Pca2_1 ZrO2 (001) slab in vacuum (2 cation layers), polar c axis, OH⁻ groups added to the positive face and H⁺ ions to the negative face, 1 of each per 27 Å² surface cell; LDA on r²SCAN+rVV10 geometries (remark: not checked against measurements; it may have no barrier to the lower form; only metastable); surface energy (mean of both faces, relative to the crystal and free H2O at 0 K): 1.1 J/m2; energy relative to the bulk monoclinic (P21/c) phase and free H2O at 0 K: 996.2 meV per cation
Pca2_1 Hf0.5Zr0.5O2 (100) slab in vacuum (6 cation layers), polar axis along c, alternating Hf and Zr planes, 2 H2O adsorbed per 26 Å² surface cell on each side; r²SCAN+rVV10 (remark: this method missed its lab check); surface energy (mean of both faces, relative to the crystal and free H2O at 0 K): -0.1 J/m2; energy change from the bare film (per H2O taken up, negative if favorable): -1.535 eV
a free-standing (100) film of 8 cation layers cut from cubic (Fm-3m) HfO2, bare, held to its symmetry; HSE06 on r²SCAN+rVV10 geometries (remark: not checked against measurements; keeps its phase only while its symmetry is held); surface energy (mean of both faces): 2.5 J/m2; energy relative to the bulk monoclinic (P21/c) phase: 735.1 meV per cation; magnitude of the difference between its faces' vacuum levels: 0.00 eV